First-principles data

Task: estimate the r2SCAN result for La₂Al₃Ge (#25).
Answer: elastic constant C44 58.4 GPa, elastic constant C55 60.9 GPa and elastic constant C66 58.6 GPa

Task: estimate the r2SCAN result for HfMnB₄ (#55).
Answer: elastic constant C44 195 GPa, elastic constant C55 202 GPa and elastic constant C66 250 GPa

Task: estimate the r2SCAN result for CaCuAl (Pbcm).
Answer: elastic constant C11 97.3 GPa, elastic constant C12 38.5 GPa, elastic constant C13 27.2 GPa, elastic constant C22 110 GPa, elastic constant C23 55.2 GPa and elastic constant C33 103 GPa

Q: What does r2SCAN give for PdCuAuGa (#47)?
A: The elastic constant C11 is 175 GPa, the elastic constant C12 is 161 GPa, the elastic constant C13 is 141 GPa, the elastic constant C22 is 196 GPa, the elastic constant C23 is 125 GPa and the elastic constant C33 is 195 GPa.

Q: What does r²SCAN+rVV10 give for orthorhombic antiperovskite Ba₃GeO?
A: The elastic constant C44 is 22.6 GPa, the elastic constant C55 is 23.8 GPa and the elastic constant C66 is 25.5 GPa.

Q: What does r²SCAN+rVV10 give for C₃₈H₃₀S₂ (#2)?
A: The elastic constant C11 is 15.5 GPa, the elastic constant C12 is 5.6 GPa, the elastic constant C13 is 9.7 GPa, the elastic constant C22 is 26.0 GPa, the elastic constant C23 is 8.1 GPa and the elastic constant C33 is 28.1 GPa.

Task: estimate the r2SCAN result for BaNiPdGe₂ (#119).
Answer: elastic constant C11 121 GPa, elastic constant C12 22.3 GPa, elastic constant C13 43.2 GPa, elastic constant C33 58.6 GPa and elastic constant C66 12.1 GPa

Task: estimate the r2SCAN result for Rb₃NpO₄(OH)₂·3H₂O (#15).
Answer: elastic constant C46 1.6 GPa

Q: What does r²SCAN+rVV10 give for PdTaF₆ (#12)?
A: The elastic constant C44 is 20.8 GPa, the elastic constant C55 is 18.5 GPa, the elastic constant C66 is 19.2 GPa, the elastic constant C15 is -1.6 GPa, the elastic constant C25 is -23.2 GPa and the elastic constant C35 is -6.9 GPa.

Task: estimate the r2SCAN result for Ti4IrPd3 (P4/mmm).
Answer: elastic constant C11 303 GPa, elastic constant C12 88.4 GPa, elastic constant C13 144 GPa, elastic constant C33 266 GPa, elastic constant C44 80.2 GPa and elastic constant C66 40.0 GPa

Q: What does r2SCAN give for Ag2CdSiSe2S2 (C2)?
A: The elastic constant C46 is -1.7 GPa.

Q: What does r2SCAN give for Ba₆Pt₂S (#148)?
A: The elastic constant C15 is 1.0 GPa.